Simulation summary

Q: What does DFT (LDA) give for brookite TiO<sub>2</sub>?
A: The directionally averaged hole effective mass (harmonic mean) is 1.463 m_e.
Measurements on TiO2 (anatase, I41/amd) find a hole mass of 0.8 m_e (298 K).

Task: estimate the vdW-DF2 result for a two-dimensional (2D) nanosheet of MnBi<sub>2</sub>Se<sub>2</sub>Te<sub>2</sub>.
Answer: directionally averaged hole effective mass (harmonic mean) 0.346 m_e and largest local spin magnetic moment μ<sub>spin</sub> 4.526 μ_B

Q: What does DFT-r2SCAN give for GaAl3N4 (P-4m2) (remark: doubtful)?
A: The directionally averaged hole effective mass (harmonic mean) is 0.673 m_e.

Q: What does PBE+D3(BJ) give for As<sub>2</sub>Se<sub>3</sub> (C2/m) (-1% strain applied along the [001] axis) (remark: doubtful: the k-points may have missed a band edge, or a crossing of bands)?
A: The directionally averaged hole effective mass (harmonic mean) is 0.228 m_e.

Q: What does DFT (LDA) give for Al4P2AsSb (Cm)?
A: The directionally averaged hole effective mass (harmonic mean) is 0.273 m_e.

Task: estimate the DFT-r2SCAN result for SrCaHf<sub>2</sub>O<sub>6</sub> (I-42m) (-2.4% equibiaxial strain in (001)) (remark: doubtful).
Answer: directionally averaged hole effective mass (harmonic mean) 0.844 m_e

Task: estimate the DFT-PBEsol result for MgCd<sub>4</sub>Te<sub>5</sub> (I-4m2).
Answer: directionally averaged hole effective mass (harmonic mean) 0.201 m_e

Q: What does GFN1-xTB (tight binding) give for Mo3WS8 (Imm2) (+1.5% uniaxial strain along [100]) (remark: doubtful: it relaxed to a cell whose proportions differ from the given one's by over 8%)?
A: The directionally averaged hole effective mass (harmonic mean) is 0.914 m_e, the ΔE vs. the undeformed cell is 1.804 meV atom⁻¹ and the uniaxial normal stress (compression negative) is 2.153 GPa.